First-principles data

Crystal	Space group	System	Functional	Remark	γ$_{surf}$ [J m-2]
Hf3Al2	P42/mnm	(100) surface, 15.0 Å film	PET-MAD-S 1.6 (machine-learned potential)	-	2.19
Ca$_3$Mg$_4$Y$_2$	P-3m1	(10-10) slab, 9.5 Å thin film	MS-B86bl	doubtful: it includes the strain energy of another functional's geometry	0.82